Computed values

LAK on r2SCAN geometries run on InGaZnO4 with an amorphous structure, O atom (bonded to 1 In, 2 Ga and 1 Zn; 2.67 Å from the defect) at an O vacancy holding two H (charge +2; as one H on metal and a hydroxyl; the missing O was bonded to 1 In, 1 Ga and 1 Zn; nearest metals Zn at 1.9 Å, Ga at 2.0 Å, In at 2.5 Å, Ga at 2.7 Å and Ga at 3.1 Å) (remark: such values missed their lab check; a learned potential made the glass; the sign means little, as η is near 1) finished: quadrupole coupling C_Q of ¹⁷O = 1.71 MHz